Calculations on Al on Si's site next to Sn on Si's site in alpha-quartz SiO2 (P3221) (net spin 2 μB at charge +1 and 1 μB at charge 0, in a metastable form at charge 0) with HISS (remark: from an extrapolated curve; such values missed their lab check) yield a reorganization energy in charge state +1, from the optimized geometry of charge state 0 of 1.35 eV and a Huang–Rhys S of the final charge state +1 after a vertical transition at the geometry of charge state 0 of 39.
Calculations on the V_{In}–Hᵢ pair in InGaZnO₄ (P2/m) (ordered-cation cell, In site, coordination number 6 (O), d_avg = 2.19 Å, M = 2 μB (q = +2), M = 1 μB (q = +1)) with HSE (remark: the same atoms are lower as another defect; such values missed their lab check) yield a reorganization energy in charge state +1, from the optimized geometry of charge state +2 of 2.05 eV.
Calculations on the Hᵢ–Oᵢ pair in bixbyite In₂O₃ (N↑ − N↓ equivalent to 1 μB at q = +2 and 0 μB at q = +1, higher-lying local minimum at q = +2) with r²SCAN (remark: the pair isn't bound at some charges; one charge would lose its carrier to a band; from an extrapolated curve; such values missed their lab check) yield a reorganization energy in charge state +2, from the optimized geometry of charge state +1 of 0.72 eV and a Huang–Rhys S of the final charge state +2 after a vertical transition at the geometry of charge state +1 of 26.
Calculations on B on Si's site in 4H-SiC (P63mc) (on the hexagonal site of Si, net spin 1 μB at charge 0 and 0 μB at charge -1) with HISS (remark: from an extrapolated curve; such values missed their lab check) yield a reorganization energy in charge state 0, from the optimized geometry of charge state -1 of 1.03 eV and a Huang–Rhys S of the final charge state 0 after a vertical transition at the geometry of charge state -1 of 20.
Calculations on the Ta_{Hf}–Hᵢ pair in monoclinic HfO₂ (P2₁/c) (N↑ − N↓ equivalent to 1 μB at q = +1 and 0 μB at q = 0, higher-lying local minimum at q = +1) with DD-r2SCAN (remark: one charge is never the lowest (negative U); a lower electronic state was found; such values missed their lab check) yield a reorganization energy in charge state +1, from the optimized geometry of charge state 0 of 2.29 eV and a reorganization energy in charge state 0, from the optimized geometry of charge state +1 of 3.45 eV.
With HISS, we obtain for a V_{Ti} center in rutile (TiO₂) (net magnetization 2 μB (q = 0), 1 μB (q = -1)) (remark: one charge is never the lowest (negative U); depends on the cell's size; such values missed their lab check) a reorganization energy in charge state 0, from the optimized geometry of charge state -1 of 1.81 eV and a reorganization energy in charge state -1, from the optimized geometry of charge state 0 of 1.88 eV.
With HISS, we obtain for the Si_{As}–V_{As} pair in ZB GaAs (N↑ − N↓ equivalent to 1 μB at q = -1 and 0 μB at q = -2, higher-lying local minimum at q = -1) (remark: one charge is never the lowest (negative U); the pair isn't bound at some charges; such values missed their lab check) a reorganization energy in charge state -1, from the optimized geometry of charge state -2 of 0.74 eV and a reorganization energy in charge state -2, from the optimized geometry of charge state -1 of 0.55 eV.
With r²SCAN, we obtain for the Ge_{Si}–Ge_{Si} pair in beta-Si₃N₄ (N↑ − N↓ equivalent to 1 μB at q = -1 and 0 μB at q = -2, higher-lying local minimum at q = -1) (remark: it has rearranged away from the named sites; one charge is never the lowest (negative U); such values missed their lab check) a reorganization energy in charge state -1, from the optimized geometry of charge state -2 of 1.08 eV, a Huang–Rhys S of the final charge state -1 after a vertical transition at the geometry of charge state -2 of 45, an effective harmonic phonon energy of the q = -1 potential energy curve in the -1/-2 configuration coordinate diagram of 20 meV, a reorganization energy in charge state -2, from the optimized geometry of charge state -1 of 1.43 eV, a Huang–Rhys S of the final charge state -2 after a vertical transition at the geometry of charge state -1 of 49 and an effective harmonic phonon energy of the q = -2 potential energy curve in the -1/-2 configuration coordinate diagram of 26 meV.
With HISS, we obtain for a Hᵢ center in CaF₂ (Fm3̄m) (net magnetization 0 μB (q = +1), 1 μB (q = 0)) (remark: one charge is never the lowest (negative U); such values missed their lab check) a reorganization energy in charge state +1, from the optimized geometry of charge state 0 of 6.48 eV.
With HISS, we obtain for an Ir_{C} center in diamond (C) (net magnetization 0 μB (q = +1), 1 μB (q = 0)) (remark: such values missed their lab check) a reorganization energy in charge state +1, from the optimized geometry of charge state 0 of 0.35 eV, a Huang–Rhys S of the final charge state +1 after a vertical transition at the geometry of charge state 0 of 11, an effective harmonic phonon energy of the q = +1 potential energy curve in the +1/0 configuration coordinate diagram of 31 meV, a reorganization energy in charge state 0, from the optimized geometry of charge state +1 of 0.31 eV, a Huang–Rhys S of the final charge state 0 after a vertical transition at the geometry of charge state +1 of 11 and an effective harmonic phonon energy of the q = 0 potential energy curve in the +1/0 configuration coordinate diagram of 29 meV.
Calculations on the As_{N}–As_{N} pair in wurtzite GaN (net magnetization 0 μB (q = +2), 1 μB (q = +1)) with HSE (remark: such values missed their lab check) yield a reorganization energy in charge state +2, from the optimized geometry of charge state +1 of 0.83 eV, a Huang–Rhys S of the final charge state +2 after a vertical transition at the geometry of charge state +1 of 30, an effective harmonic phonon energy of the q = +2 potential energy curve in the +2/+1 configuration coordinate diagram of 24 meV, a reorganization energy in charge state +1, from the optimized geometry of charge state +2 of 0.98 eV, a Huang–Rhys S of the final charge state +1 after a vertical transition at the geometry of charge state +2 of 42 and an effective harmonic phonon energy of the q = +1 potential energy curve in the +2/+1 configuration coordinate diagram of 21 meV.
With DD-r2SCAN, we obtain for Os on Ge's site in rutile GeO2 (P42/mnm) (net spin 2 μB at charge 0 and 1 μB at charge -1) (remark: such values missed their lab check) a reorganization energy in charge state 0, from the optimized geometry of charge state -1 of 0.78 eV, a Huang–Rhys S of the final charge state 0 after a vertical transition at the geometry of charge state -1 of 9.5, an effective harmonic phonon energy of the q = 0 potential energy curve in the 0/-1 configuration coordinate diagram of 77 meV, a reorganization energy in charge state -1, from the optimized geometry of charge state 0 of 0.76 eV, a Huang–Rhys S of the final charge state -1 after a vertical transition at the geometry of charge state 0 of 9.4 and an effective harmonic phonon energy of the q = -1 potential energy curve in the 0/-1 configuration coordinate diagram of 76 meV.
Calculations on the Hf_{Ga}–V_{Ga} pair in β-Ga₂O₃ (at Ga sites with 4 O neighbors (average 1.84 Å) and 4 O neighbors (average 1.84 Å), spin moment 2 μB in the +2 charge state and 1 μB in the +1 charge state) with HSE (remark: one charge is never the lowest (negative U); the pair isn't bound at some charges; such values missed their lab check) yield a reorganization energy in charge state +2, from the optimized geometry of charge state +1 of 1.45 eV and a reorganization energy in charge state +1, from the optimized geometry of charge state +2 of 2.55 eV.
Calculations on a vanadium dopant on a Zr site in monoclinic ZrO₂ (P2₁/c) (net magnetization 0 μB (q = +1), 1 μB (q = 0)) with HSE (remark: such values missed their lab check) yield a reorganization energy in charge state +1, from the optimized geometry of charge state 0 of 1.06 eV, a Huang–Rhys S of the final charge state +1 after a vertical transition at the geometry of charge state 0 of 23, an effective harmonic phonon energy of the q = +1 potential energy curve in the +1/0 configuration coordinate diagram of 40 meV, a reorganization energy in charge state 0, from the optimized geometry of charge state +1 of 1.26 eV, a Huang–Rhys S of the final charge state 0 after a vertical transition at the geometry of charge state +1 of 33 and an effective harmonic phonon energy of the q = 0 potential energy curve in the +1/0 configuration coordinate diagram of 33 meV.